First-principles data

Q: What does DD-RSH-CAM give for Na replacing In in zinc indium gallium oxide ZnInGaO4 (R3m, No. 160) (remark: the host's gap may be too wide)?
A: The (-/0) acceptor level above the valence band is 2.07 eV and the (-/0) acceptor level below the conduction band is 2.42 eV.

Task: estimate the r2SCAN with HSE06 band edges + a polaron self-interaction correction result for Er replacing B in BN (F-43m, No. 216) (remark: not converged with the cell's size; the host's gap may be too narrow; 4f levels left out).
Answer: (0/+) donor level above the valence band 0.59 eV and (0/+) donor level below the conduction band 5.20 eV

Q: What does DD-RSH-CAM + a hydrogenic model with r2SCAN's band mass give for Cl replacing Se in rock-salt PbSe (remark: spin-orbit coupling matters here, and is left out; this method missed its lab check)?
A: The (0/+) donor level above the valence band is 0.54 eV and the (0/+) donor level below the conduction band is 0.00 eV.

Task: estimate the HSE06 result for Sn replacing Se in antimonselite (Sb2Se3) (4c site, 3-fold coordinated by antimony, average site–Sb distance 2.87 Å).
Answer: (0/4+) transition level above the valence band 0.64 eV and (0/4+) transition level below the conduction band 0.81 eV

Q: What does HSE06 give for C on O's site next to La on Hf's site in monoclinic HfO2 (P21/c) (on the O site with 3 Hf neighbours at a mean 2.08 Å, net spin 0 μB at charge +3 and 1 μB at charge +2) (remark: it has rearranged away from the named sites)?
A: The (2+/3+) triple donor level above the valence band is 3.05 eV and the (2+/3+) triple donor level below the conduction band is 2.67 eV.

Q: What does HSE06 give for Nb replacing Al in CuAu-ordered GaAlAs2 (ordered phase of the alloy) (remark: less sure for a partly filled d or f shell)?
A: The (0/+) donor level above the valence band is 0.52 eV and the (0/+) donor level below the conduction band is 1.33 eV.

Q: What does DD-r2SCAN give for the Zn–C complex (Zn_Si–C_Si) in Si-I (energetically preferred configuration in each charge state) (remark: the spin is unsure)?
A: The (-/0) acceptor level above the valence band is 0.33 eV, the pressure coefficient of the (0/-1) transition level relative to the valence band maximum is -7 meV/GPa and the pressure coefficient of the (0/-1) transition level relative to the conduction band, as depth below the CBM is -10 meV/GPa.

Q: What does G0W0@r2SCAN + r2SCAN relaxation energies give for a Mo interstitial in zircon (ZrSiO4) (remark: a lower state may be missing; less sure for a partly filled d or f shell; an unsure finite-size correction; the host's gap may be too narrow; not converged with the cell's size; not checked against measurements)?
A: The (5+/6+) transition level above the valence band is 0.78 eV.

Q: What does r2SCAN+rVV10 give for Fe-for-Zr substitution in a freestanding 1T-phase ZrSe2 monolayer (remark: such values missed their lab check)?
A: The (2-/-) double acceptor level above the valence band is 1.05 eV, the (2-/-) double acceptor level below the conduction band is -0.21 eV and the ε(-1/-2) vs. vacuum is -4.94 eV.

Task: estimate the r2SCAN result for Ge on Zn's site in zinc-blende ZnSe (F-43m) (net spin 1 μB at charge +1 and 0 μB at charge 0) (remark: this method missed its lab check).
Answer: (0/+) donor level above the valence band 0.93 eV and (0/+) donor level below the conduction band 0.94 eV

Q: What does HISS give for the H–Ti complex (H_i–Ti_Si) in 4H-SiC (at the k site of Si, total magnetic moment 0 μ_B for q = +1 and 1 μ_B for q = 0) (remark: one charge is never the lowest (negative U); this method missed its lab check)?
A: The (0/+) donor level above the valence band is 2.20 eV and the (0/+) donor level below the conduction band is 1.48 eV.

Task: estimate the DD-r2SCAN result for Hg replacing Mg in periclase (MgO) (net magnetization 0 μB (q = 0), 1 μB (q = -1)).
Answer: (-/0) acceptor level above the valence band 6.88 eV and (-/0) acceptor level below the conduction band 1.74 eV

Task: estimate the G0W0@r2SCAN + r2SCAN relaxation energies result for Sb replacing Mg in magnesium zinc selenide MgZn3Se4 (P-43m, No. 215) (ordered phase of the alloy) (remark: a charge may not be stable; an unsure finite-size correction; the host's gap may be too narrow; not converged with the cell's size; not checked against measurements).
Answer: (2+/3+) triple donor level above the valence band 0.30 eV

Task: estimate the HSE06 result for H replacing As in luzonite Ga3AlAs4 (ordered phase of the alloy).
Answer: (0/2+) transition level above the valence band 0.69 eV, (0/2+) transition level below the conduction band 0.98 eV, (2-/0) transition level above the valence band 1.20 eV and (2-/0) transition level below the conduction band 0.47 eV

Q: What does HSE06 give for Sr on Al's site in wurtzite AlN (P63mc) (net spin 1 μB at charge 0 and 0 μB at charge -1)?
A: The (-/0) acceptor level above the valence band is 1.29 eV and the (-/0) acceptor level below the conduction band is 4.30 eV.

Q: What does dielectric-dependent range-separated hybrid r2SCAN give for Co-for-Zr substitution in a freestanding 1T-phase ZrS2 monolayer (remark: the defect holds the carrier little better than the perfect sheet does; a charge is only barely stable; such values missed their lab check)?
A: The (+/2+) double donor level above the valence band is 0.30 eV, the (+/2+) double donor level below the conduction band is 2.55 eV and the ε(+2/+1) vs. vacuum is -7.20 eV.

Q: What does r2SCAN+rVV10 on r2SCAN geometries give for an isolated Rh atom dissolved in a-SiO2 (OH:Si = 1:6) (mean of per-cell minimum-energy sites) (remark: not checked against measurements; the glass is a bond-switching model; inside a band)?
A: The (2+/3+) triple donor level above the valence band is -1.12 eV.

Task: estimate the r2SCAN+rVV10 result for an adatom of Cl on the Se face on free-standing monolayer WSSe (Janus 2H) (remark: depends on the cell's size; such values missed their lab check).
Answer: (0/+) donor level above the valence band -0.36 eV, (0/+) donor level below the conduction band 2.21 eV and ε(+1/0) vs. vacuum -6.02 eV

Q: What does DD-r2SCAN give for the Sn–Al complex (Sn_Si–Al_Si) in low quartz (SiO2) (M_tot = 2 μ_B at q = +1, M_tot = 1 μ_B at q = 0, metastable state at q = 0)?
A: The (0/+) donor level above the valence band is 1.88 eV and the (0/+) donor level below the conduction band is 8.70 eV.

Q: What does DD-RSH-CAM give for a Ru interstitial in Si2CN4 (Aea2, No. 41) (remark: a lower state may be missing; less sure for a partly filled d or f shell; this method missed its lab check)?
A: The (+/2+) double donor level above the valence band is 2.61 eV, the (+/2+) double donor level below the conduction band is 4.85 eV, the (0/+) donor level above the valence band is 4.10 eV, the (0/+) donor level below the conduction band is 3.36 eV, the (-/0) acceptor level above the valence band is 4.61 eV and the (-/0) acceptor level below the conduction band is 2.85 eV.

Task: estimate the HSE06 result for the vacancy–Sr complex (v_O–Sr_Zr) in monoclinic ZrO2 (energetically preferred configuration in each charge state) (remark: not checked against measurements).
Answer: (-/0) acceptor level above the valence band 4.33 eV, pressure coefficient of the (0/-1) transition level relative to the valence band maximum -3 meV/GPa and pressure coefficient of the (0/-1) transition level relative to the conduction band, as depth below the CBM -1 meV/GPa

Task: estimate the DD-r2SCAN result for N replacing O in cubic Y2O3 (net magnetization 1 μB (q = 0), 0 μB (q = -1)).
Answer: (-/0) acceptor level above the valence band 3.29 eV and (-/0) acceptor level below the conduction band 3.52 eV

Q: What does DD-RSH-CAM give for Nb replacing Be in α-BeO (remark: less sure for a partly filled d or f shell; the host's gap may be too wide)?
A: The (-/0) acceptor level above the valence band is 9.09 eV, the (-/0) acceptor level below the conduction band is 2.57 eV, the (4-/3-) transition level above the valence band is 10.54 eV and the (4-/3-) transition level below the conduction band is 1.13 eV.

Task: estimate the G0W0@r2SCAN + r2SCAN relaxation energies result for Ni replacing Zn in ordered inverse spinel Zn2SnO4 (P4_122, No. 91) (site 4a, first coordination shell 6 × O, average site–O distance 2.13 Å) (remark: less sure for a partly filled d or f shell; the host's gap may be too narrow; not converged with the cell's size; not checked against measurements).
Answer: (+/2+) double donor level above the valence band 1.17 eV